Simulation summary

Within transition-state theory on rev-vdW-DF2//r2SCAN+rVV10, the reaction AsCl3(g) → AsCl2* + Cl* (dissociative adsorption) at the two atoms of one dimer (bare Ge and bare Ge) on hydrogen-passivated (2×1) reconstruction of the germanium (001) surface, outside the reaction site (2.56 nm² cell) (remark: r2SCAN+rVV10 missed its lab check on barriers; a barrierless path may exist) is found to have a log10 of the rate of crossing the barrier in s⁻¹ (from the gas at 1 Torr, per free site, 500 °C) of 4.1.
Hafnium on the silicon site in zirconium silicate in I41/amd (with the pure elements as reservoirs) was studied in HSE06 hybrid DFT (remark: a hybrid suits this metal reservoir poorly; not checked against measurements), where its formation energy with Fermi level in mid gap equals 0.78 eV, its most stable charge with Fermi level in mid gap equals 0.00 e and its formation energy with Fermi level at valence band top (charge 0) equals 0.78 eV.
Within r2SCAN on r2SCAN+rVV10 geometries, a Cl atom (bonded to Si; one of 2 alike) of intact adsorbed SiMeCl3 on Ir(111)-(2×2)-O (θ = 1/4, fcc sites) (coverage 0.98 per nm²) (remark: at best metastable, as a reacted form is lower) is found to have a Bader charge of Cl (ground state) of -0.74 e.
Within rev-vdW-DF2, a 3-atom Ni nanocluster on the (101) face of α-cristobalite SiO2 carrying 2.4 Me3SiO groups/nm² and 2.4 OH groups/nm² (lowest form found, unreacted with the surface) (remark: the same calculation in r2SCAN+rVV10 missed its lab check; may include a change of the surface itself; an atom lies within the surface; rests on an intact structure that is metastable against reacting with the surface) is found to have a binding energy per atom against isolated adatoms (positive if bound) of 0.68 eV and an energy to detach one atom as an isolated adatom of 1.72 eV.
The reaction N-Zr(NH2)2(NMe2)* + NH3 → N-Zr(NH2)3* + HNMe2 (co-reactant's ligand exchange; following N-H* + Zr(NMe2)4 → N-Zr(NMe2)3* + HNMe2 and then N-Zr(NMe2)3* + NH3 → N-Zr(NH2)(NMe2)2* + HNMe2 and then N-Zr(NH2)(NMe2)2* + NH3 → N-Zr(NH2)2(NMe2)* + HNMe2; the grafted Zr is bonded to one N, one NH and one NH2 of the surface) on β-Si3N4(0001) with respective NH2 and NH surface densities of 6.0 and 6.0 nm⁻² (1.50 nm² cell) was studied in transition-state theory on HSE06-D3(BJ)//r2SCAN+rVV10 with a ωB97M-V cluster correction (remark: r2SCAN+rVV10 missed its lab check on barriers), where its log10 of the rate of crossing the barrier in s⁻¹ (from the gas at 1 Torr, per free site, 100 °C) equals -1.0, its log10 of the rate of crossing the barrier in s⁻¹ (from the gas at 1 Torr, per free site, 200 °C) equals -0.4, its log10 of the rate of crossing the barrier in s⁻¹ (from the gas at 1 Torr, per free site, 300 °C) equals 0.0, its log10 of the rate of crossing the barrier in s⁻¹ (from the gas at 1 Torr, per free site, 400 °C) equals 0.3, its log10 of the rate constant of crossing the barrier in s⁻¹ (from the adsorbed state, 100 °C) equals 1.8 and its log10 of the rate constant of crossing the barrier in s⁻¹ (from the adsorbed state, 200 °C) equals 4.1.
Within r2SCAN+rVV10, a surface Pd atom (bonded to 9 Pd, and to C and Ru of the adsorbate; 0.1 Å above the adsorbate-free surface's top heavy atom) beside intact adsorbed Ru(EtCp)2 on adsorbate-free Pd (111) facet (coverage 0.95 per nm²) (remark: partly dissociated, with a bond stretched by over 18%) is found to have a shortest bond length Pd-Pd of 2.74 Å, a longest bond length Pd-Pd of 2.84 Å, a bond length Pd-C (to the adsorbate) of 2.42 Å and a bond length Pd-Ru (to the adsorbate) of 2.97 Å.
Within HSE06 hybrid DFT, an O vacancy near the interface of ZrO2 on SiO2 on Si(001) (0.8 Å into the amorphous SiO2 from interface 3, the second interface of SiO2 with ZrO2, at a site bonded to 1 Si + 2 Zr) (remark: one site in one model; shallow levels aren't counted; a nearby site is lower; a lower state of another sort isn't counted) is found to have a stable charge with the Fermi level at the VBM of Si of 2 e and a stable charge with the Fermi level at the CBM of Si of 0.00 e.
Within HSE06 (partly with r2SCAN force constants) + T-matrix, chlorine on the arsenic site in zinc-blende gallium arsenide in F-43m (neutral, Cl relaxed off the site) (remark: not checked against measurements; rough, as an atom is too loosely held to be harmonic) is found to have a lowest resonant phonon-scattering frequency (sharp or broad, from the scattering phase shifts) of 1.0 THz.
An ordered monolayer of the thiol C6H6S (R-SH → RS* + H*, R = phenyl, H* on a surface anion) on clean rutile GeO2(110) (3.74 molecules per nm², 2 per cell) was studied in rev-vdW-DF2 (remark: this kind of calculation missed its lab check; sensitive to the slab's thickness; such tilts were far too large), where its mean tilt of the tails from the surface normal equals 36.5 degrees.
Within transition-state theory with Eckart tunneling on ωB97M-V//ωB97X-D3(BJ), the gas-phase protolysis Ir(CH2CHCHCH2)Cp + N2H4 → Ir(CH2CHCHCH2)(NH2NH) + CpH (remark: this method missed its lab check on rates) is found to have a log10 of the reaction probability per collision (100 °C, high-pressure limit) of -26.7, a log10 of the reaction probability per collision (200 °C, high-pressure limit) of -22.3, a log10 of the reaction probability per collision (300 °C, high-pressure limit) of -19.3 and a log10 of the reaction probability per collision (400 °C, high-pressure limit) of -17.3.
A surface Mo atom (bonded to 10 Mo, and to N of the adsorbate; 0.2 Å above the adsorbate-free surface's top heavy atom; one of 3 alike) beside intact adsorbed Ta(NtBu)(NEt2)3 on adsorbate-free Mo (110) facet (coverage 0.65 per nm²) was studied in r2SCAN on r2SCAN+rVV10 geometries, where its Bader charge of Mo (ground state) equals 0.31 e, its Bader charge of Mo (with the core hole, counting its charge) equals -0.16 e and its range of the initial-state Mo 3d5/2 shifts over the like atoms (highest less lowest) equals 0.07 eV.
Within r2SCAN meta-GGA, substitutional Hf on the W site in amorphous Ni55W45 (mean over sites) (remark: not checked against measurements; a learned potential made the glass; only 1 site gave a value) is found to have a substitution energy (against bulk Hf and bulk W) of -0.77 eV.
an extra W atom in hydrogenated amorphous silicon carbide (SiC:H) with 42% H (charge +1, Fermi level at mid-gap, mean over cells' lowest sites) was studied in HSE06 on r2SCAN geometries (remark: not checked against measurements; the glass is a bond-switching model; an electronic state is unsure), where its solution energy (against a free W atom) equals -3.48 eV.
Within r2SCAN ΔSCF on HSE06 geometries, an O atom (bonded to 1 H at 0.98 Å, 1 Ga at 1.99 Å and 1 In at 2.20 Å; bonded to the added H; 5.3 Å into the amorphous InGaZn4O7 from the interface) at Al on Zn's site with added H (charge +2; 3.6 Å into the amorphous InGaZn4O7 from the interface) in a stack of all-amorphous HfO2-on-InGaZn4O7 stack (remark: atoms' shifts narrowly missed their lab check; one small model of the interface) is found to have a core-level O 1s binding-energy shift (relative to the same atom without the defect) of 2.37 eV.
Within optB88-vdW//rev-vdW-DF2, the surface reaction RhF4(ads) → RhF3(ads) + F(ads) on Al/Rh-terminated RhAl(110) initially covered with 7.9 C adatoms per nm² (1.01 nm² cell) (remark: the same calculation in rev-vdW-DF2 missed its lab check on clean surfaces' barriers; the surface itself rearranges; the layer rearranges into a lower form than its reference; the layer has a lower arrangement that the search missed; counts from the reactant's rearranged layer; may include a further rebuilding of the surface; the layer is metastable; no saddle was found on the path; further bonds break past the saddle) is found to have an energy of the proposed path's top above the adsorbed reactant of 0.00 eV.
Within r2SCAN meta-GGA, an O atom (of a hydroxyl; neighbours In at 2.08 Å (which has 5 O), In at 2.29 Å (6 O), In at 2.44 Å (6 O); H at 0.971 Å; 0.97 Å from the defect) at interstitial H (charge -1; as a hydroxyl; nearest metals In at 2.6 Å, In at 2.7 Å, In at 3.2 Å, In at 3.2 Å and In at 3.4 Å) in amorphous In-Zn oxide (In:Zn = 1:1) (remark: not checked against measurements; a learned potential made the glass; it may ionize in a larger cell; metals trap two of the electrons, and in HSE06 such forms are almost never as stable as charge +1; without the cell's charged background, about 0.2 eV higher per unit of positive charge; with the core hole its sign may differ) is found to have an initial-state O 1s binding-energy shift (relative to its element's mean in the defect-free film) of 0.74 eV and an initial-state O 1s binding-energy shift (relative to the same atom without the defect) of 0.61 eV.
Within DD-PBE0 on HSE06 geometries, the fluorine–tin complex (F_O–Sn_Hf) in monoclinic hafnium oxide in P21/c (charge 0, spin 1/2, on the O site with 3 Hf at a mean 2.08 Å, about C1 symmetry) (remark: this charge is never the stable one) is found to have a net spin on all the F atoms of 0.06 electrons, a net spin on all the Hf atoms of 0.06 electrons, a net spin on all the O atoms of 0.47 electrons and a net spin on all the Sn atoms of 0.41 electrons.
Within rev-vdW-DF2, SiHCl2 adsorbed on Si-terminated MnP-type RhSi(011) (axes b < a < c) precovered with 10.1 F per nm² (1.58 nm² cell) (remark: the surface itself rearranges; the layer rearranges into a lower form than its reference; the layer has a lower arrangement that the search missed; may include a further rebuilding of the surface) is found to have a net Bader charge on the adsorbate of 0.37 e, a work function change on adsorption of -0.29 eV and a highest harmonic wavenumber of the adsorbate of 1671 cm-1.
aqueous complex formation ([Ba(H2O)9]^2+ + C3H2O4^2- = [Ba(C3H2O4)(H2O)6] + 3 H2O) (ligand, in any protonation state: malonate) was studied in r2SCAN-D4/SMD//B3LYP-D4 with 12 explicit outer waters (remark: the same calculation in ωB97M-V/SMD missed its lab check; the method's mean absolute error on like measurements is 2.9 log units), where its log10 of the binding constant at 25 °C equals 1.2.
the reaction Co(tmeda)* → Co(CH3N(CH2)CH2CH2N(CH3)CH3)* + H* on Al/Co-terminated CoAl(110) precovered with 5.5 AlCl per nm² (0.91 nm² cell, tmeda: tetramethylethylenediamine) was studied in harmonic transition-state theory on optB88-vdW//rev-vdW-DF2 (remark: the same calculation in rev-vdW-DF2 missed its lab check on clean surfaces' barriers; an adsorbed state may be short-lived), where its log10 of the forward rate constant in s⁻¹ (200 °C) equals 2.0, its log10 of the forward rate constant in s⁻¹ (300 °C) equals 3.8, its log10 of the forward rate constant in s⁻¹ (400 °C) equals 5.0 and its log10 of the backward rate constant in s⁻¹ (300 °C, per site at unit coverages) equals 6.6.
Within r2SCAN+rVV10, polar orthorhombic (Pca21) Hf0.5Zr0.5O2 with S on 1.56% of the anion sites (stress-free, one quasi-random Hf16Zr16O63S cell, single domain, axis 1 the long one and 3 along the polarization as counted from fluorite) (remark: not checked against measurements) is found to have a piezoelectric constant d33 of -2.7 pm/V, a piezoelectric constant d31 of -2.3 pm/V, a piezoelectric constant d32 of -2.5 pm/V, a piezoelectric constant d15 of -2.6 pm/V, a piezoelectric constant d24 of 7.9 pm/V and a piezoelectric constant d33,f of a clamped film (along c) of -4.24 pm/V.
the cleavage of the Zr–O bond by HF in water for the Zr(OH)F2-OZr(OH)3 cluster model of ZrO2 (3 further explicit waters, etchant at 1 mol/L, a path on which the metal first binds the new group) was studied in PBE0-D3(BJ)/SMD//B3LYP-D4 (remark: this method missed its lab check; includes the metal's uptake of water; the metal may hold too few waters; forms with a further bridge, which can be much lower, were left out), where its Gibbs energy of the product complex relative to the separated reactants (25 °C) equals -81.1 kJ/mol.
The platinum–zinc complex (Pt_Si–Zn_Si) in diamond cubic silicon (charge -1, spin 1/2, about Cs symmetry, nucleus: Si with 1 Pt at 2.34 Å and 3 Si at 2.35 to 2.36 Å, 2.34 Å from the atom with the most spin) was studied in r2SCAN on HSE06 geometries (remark: sensitive to the k-mesh; rough, as it's sensitive to the k-mesh; the isotropic part lacks core polarization), where its isotropic ²⁹Si hyperfine coupling a equals -86.0 MHz and its axial ²⁹Si hyperfine coupling b (A∥ = a + 2b) equals -20.5 MHz.
Within ωB97M-V//r2SCAN+rVV10, the reaction O-H* + (O)2HfCl2* → (O)3HfCl* + HCl (later ligand exchange; following O-H* + HfCl4 → O-HfCl3* + HCl and then O-H* + O-HfCl3* → (O)2HfCl2* + HCl; the grafted Hf is bonded to two O and one OH of the surface) on (0001)-oriented α-Al2O3 with a hydroxylated surface, 15.3 bridge-bonded OH per nm² (1.37 nm² cell) (remark: r2SCAN+rVV10 missed its lab check on barriers; a lower path may exist; may be largely strain; the saddle may be that of another motion) is found to have an activation barrier of 2.07 eV and a reverse barrier (from an intermediate) of 0.05 eV.